Simulation summary

At the r2SCAN with the gap of HSE06, with independent particles level, TlGa3Al4I16 (thallium gallium aluminum iodide) (P1) shows a thin-film extinction coefficient (k) at λ = 193 nm of 1.18 and a thin-film refractive index (n) at λ = 193 nm of 2.18.